First-principles data

the learned potential PET-MAD, at its own relaxed structure and not DFT's gives Pb2Hf4N3 [P63mc, no. 186] a MLIP-relaxed volume of 17.41 Å³/atom, an E_f (MLIP energies, MLIP-relaxed geometries) of -1.246 eV atom⁻¹ and a MLIP energy above competing phases (MLIP-relaxed structures) of 52 meV atom⁻¹.